DFT results

When an O atom (bonded to 3 In and 1 Zn; 3.29 Å from the defect) at interstitial H (charge +1; as a hydroxyl; nearest metals Zn at 2.6 Å, Ga at 2.6 Å, Zn at 2.7 Å, In at 2.8 Å and In at 3.2 Å) in amorphous InGaZnO4 generated with a cooling rate of 3 K/ps is calculated with LAK on r2SCAN geometries (remark: such values missed their lab check; a learned potential made the glass; includes a lasting rearrangement of the glass), the C_Q (e²qQ/h) of ¹⁷O is 2.09 MHz.
We ran r2SCAN with semicore states on an O atom (bonded to 4 In at 2.08 to 2.48 Å) in a-InGaZnO (In:Ga:Zn = 10:1:1) (defect-free quenched configuration #3) (remark: such values missed their lab check; a learned potential made the glass) and found that its C_Q (e²qQ/h) of ¹⁷O is -3.06 MHz.
When an O atom (bonded to 1 In, 1 Ga and 1 Zn; 2.99 Å from the defect) at interstitial H (charge +1; as a hydroxyl; nearest metals Zn at 2.5 Å, Zn at 2.6 Å, Zn at 2.6 Å, Zn at 2.9 Å and Zn at 3.0 Å) in amorphous In-Ga-Zn oxide (In:Ga:Zn = 1:1:2) is calculated with r²SCAN (remark: such values missed their lab check; a learned potential made the glass; includes a lasting rearrangement of the glass), the C_Q (e²qQ/h) of ¹⁷O is 5.20 MHz and the EFG asymmetry parameter η is 0.68.
When an O atom (bonded to 3 In and 1 Zn; 2.86 Å from the defect) at an O vacancy holding one H (charge -1; as H on metal; the missing O was bonded to 2 In and 1 Ga; nearest metals In at 1.7 Å, In at 1.8 Å, In at 2.1 Å, In at 3.0 Å and In at 3.6 Å) in amorphous In-Ga-Zn oxide (In:Ga:Zn = 4:1:1) is calculated with LAK on r2SCAN geometries (remark: such values missed their lab check; a learned potential made the glass; it may ionize in a larger cell; metals trap two of the electrons, and in HSE06 such forms are almost never as stable as charge +1), the C_Q (e²qQ/h) of ¹⁷O is 2.84 MHz.
When an O atom (bonded to 1 Ga and 2 Zn at 1.83 to 2.07 Å) in a-InGaZnO (In:Ga:Zn = 1:3:6) (defect-free quenched configuration #4) is calculated with LAK on r2SCAN geometries (remark: such values missed their lab check; a learned potential made the glass), the C_Q (e²qQ/h) of ¹⁷O is -3.80 MHz.
We ran LAK on r2SCAN geometries on an O atom (bonded to 1 In and 2 Zn; to 1 In and 3 Zn without the defect; 2.95 Å from the defect) at an O vacancy (charge 0; the missing O was bonded to 3 In and 1 Zn; nearest metals In at 1.9 Å, In at 2.2 Å, Zn at 2.3 Å, In at 2.3 Å and Zn at 3.2 Å) in a-InGaZnO (In:Ga:Zn = 4:2:3) (remark: such values missed their lab check; a learned potential made the glass; it may ionize in a larger cell) and found that its C_Q (e²qQ/h) of ¹⁷O is 3.93 MHz.
We ran r²SCAN on an O atom (bonded to 1 In, 1 Ga and 1 Zn; 3.11 Å from the defect) at interstitial H (charge -1; as H on metal; nearest metals Zn at 1.6 Å, Zn at 1.7 Å, Ga at 2.8 Å, Zn at 3.3 Å and Ga at 3.3 Å) in a-InGaZnO (In:Ga:Zn = 2:1:2) (remark: such values missed their lab check; a learned potential made the glass; usually not the lowest form at this charge) and found that its C_Q (e²qQ/h) of ¹⁷O is 5.68 MHz and its EFG asymmetry parameter η is 0.13.
When an O atom (bonded to 1 In and 3 Zn; 2.70 Å from the defect) at interstitial H (charge -1; as H on metal; nearest metals Zn at 1.7 Å, Zn at 1.8 Å, In at 2.7 Å, Zn at 2.7 Å and Zn at 2.9 Å) in a-In-Zn-O (cation ratio In:Zn = 1:3) is calculated with HSE06 on r2SCAN geometries (remark: such values missed their lab check; a learned potential made the glass; usually not the lowest form at this charge), the C_Q (e²qQ/h) of ¹⁷O is 3.03 MHz.
We ran r²SCAN on an O atom (bonded to 2 Ga and 2 Zn; to 1 Ga and 2 Zn without the defect; 2.40 Å from the defect) at an O vacancy (charge 0; the missing O was bonded to 3 Ga; nearest metals Ga at 1.4 Å, Ga at 1.5 Å, Ga at 2.1 Å, Ga at 3.2 Å and Ga at 3.3 Å) in a-Ga-Zn-O (cation ratio Ga:Zn = 5:1) (remark: such values missed their lab check; a learned potential made the glass; the sign means little, as η is near 1) and found that its C_Q (e²qQ/h) of ¹⁷O is -2.41 MHz and its EFG asymmetry parameter η is 0.90.
When an O atom (bonded to 3 In and 1 Zn at 2.00 to 2.26 Å) in a-In-Zn-O (cation ratio In:Zn = 1:1) (defect-free quenched configuration #4) is calculated with LAK on r2SCAN geometries (remark: such values missed their lab check; a learned potential made the glass), the C_Q (e²qQ/h) of ¹⁷O is -1.15 MHz.
When an O atom (bonded to 1 In, 1 Ga and 2 Zn; 3.19 Å from the defect) at an O vacancy (charge +2; the missing O was bonded to 2 Ga and 1 Zn; nearest metals Zn at 2.6 Å, Ga at 3.0 Å, Zn at 3.1 Å, Ga at 3.1 Å and In at 3.1 Å) in a-InGaZnO (In:Ga:Zn = 1:1:4) is calculated with LAK on r2SCAN geometries (remark: such values missed their lab check; a learned potential made the glass; includes a lasting rearrangement of the glass), the C_Q (e²qQ/h) of ¹⁷O is 1.31 MHz.
We ran HSE06 on r2SCAN geometries on an O atom (bonded to 2 In and 2 Zn at 1.92 to 2.26 Å) in a-InGaZnO (In:Ga:Zn = 5:1:6) (defect-free quenched configuration #4) (remark: such values missed their lab check; a learned potential made the glass; the sign means little, as η is near 1) and found that its C_Q (e²qQ/h) of ¹⁷O is -2.09 MHz.
When an O atom (bonded to 4 Zn; 3.24 Å from the defect) at interstitial H (charge -1; as H on metal; nearest metals Zn at 1.6 Å, Zn at 1.7 Å, Zn at 3.2 Å, Zn at 3.2 Å and Zn at 3.2 Å) in a-Ga-Zn-O (cation ratio Ga:Zn = 1:5) is calculated with LAK on r2SCAN geometries (remark: such values missed their lab check; a learned potential made the glass; usually not the lowest form at this charge), the C_Q (e²qQ/h) of ¹⁷O is -2.71 MHz.
When an O atom (bonded to 3 Ga; 3.17 Å from the defect) at an O vacancy (charge 0; the missing O was bonded to 1 In, 1 Ga and 1 Zn; nearest metals Ga at 1.4 Å, Zn at 2.0 Å, In at 2.0 Å, In at 3.3 Å and Zn at 3.4 Å) in a-InGaZnO (In:Ga:Zn = 2:3:1) is calculated with LAK on r2SCAN geometries (remark: such values missed their lab check; a learned potential made the glass), the C_Q (e²qQ/h) of ¹⁷O is 4.77 MHz.
We ran LAK on r2SCAN geometries on an O atom (bonded to 2 In, 1 Ga and 1 Zn; 3.22 Å from the defect) at interstitial H (charge -1; as a hydroxyl; nearest metals Ga at 2.4 Å, In at 2.4 Å, Zn at 2.5 Å, Zn at 2.7 Å and In at 3.1 Å) in a-InGaZnO (In:Ga:Zn = 2:2:1) (remark: such values missed their lab check; a learned potential made the glass; metals trap two of the electrons, and in HSE06 such forms are almost never as stable as charge +1; includes a lasting rearrangement of the glass) and found that its C_Q (e²qQ/h) of ¹⁷O is 2.52 MHz.
We ran r²SCAN on an O atom (bonded to 1 In, 1 Ga and 1 Zn; 2.85 Å from the defect) at interstitial H (charge +1; as a hydroxyl; nearest metals Zn at 2.3 Å, Ga at 2.5 Å, In at 2.7 Å, Zn at 2.8 Å and Ga at 3.0 Å) in a-InGaZnO (In:Ga:Zn = 1:2:1) (remark: such values missed their lab check; a learned potential made the glass; includes a lasting rearrangement of the glass) and found that its C_Q (e²qQ/h) of ¹⁷O is 5.53 MHz and its EFG asymmetry parameter η is 0.41.